Calculated properties

Calculations on a CsBaRh4Ge4(001) slab in P4/mmm with DFT-r2SCAN yield an E_surf of 0.32 J/m2.
With r²SCAN+rVV10, we obtain for the (001) surface of CaYCuBr6 in C2 an E_surf of 0.09 J/m2.
With r²SCAN+rVV10, we obtain for a Ba3MgS3Cl2(010) slab in Pnma an E_surf of 0.57 J/m2.
With DFT-r2SCAN, we obtain for the (110) facet of potarite (PdHg) in P4/mmm an E_surf of 0.89 J/m2.
Calculations on a KCu2Au4(001) slab in P4/mmm with DFT-PBE yield an E_surf of 0.35 J/m2.
With r²SCAN+rVV10, we obtain for the (103) surface of Bi2O2Se in I4/mmm an E_surf of 0.67 J/m2.
With r²SCAN+rVV10, we obtain for a Hf2Bi(001) slab in C2/m an E_surf of 0.84 J/m2.
Calculations on a Cs2Pt3Ge4(001) slab in Ibam (a different cut) with r²SCAN+rVV10 yield an E_surf of 0.70 J/m2.
With DFT-r2SCAN, we obtain for the (0001) surface of Li2Ac3Rh7 in R3m (another cut) an E_surf of 0.91 J/m2.
With r²SCAN+rVV10, we obtain for a NaThPb4(001) slab in P4/mmm an E_surf of 0.57 J/m2.
With r²SCAN+rVV10, we obtain for a BaLaAu(0001) slab in P6_3mc an E_surf of 0.44 J/m2.
With DFT-PBE, we obtain for the (0001) surface of CeZrOs4 in P-3m1 an E_surf of 1.94 J/m2.
With DFT-r2SCAN, we obtain for a PtSi51(111) slab in P1 an E_surf of 1.55 J/m2.
With r²SCAN+rVV10, we obtain for a CaBe2P2(0001) slab in P-3m1 an E_surf of 0.83 J/m2.
With DFT-PBE, we obtain for a CaCu5-type ThIr5(10-10) slab an E_surf of 1.88 J/m2.
Calculations on an IrAuBe2(111) slab in Fm-3m (a different cut) with DFT-PBE yield an E_surf of 1.51 J/m2.